Calculated properties

| Crystal | Theory | Calculated bandgap energy [eV] | lab value |
|---|---|---|---|
| tetragonal ZrO₂ | B3LYP | 6.0 | band gap = 5.8 eV (tetragonal) |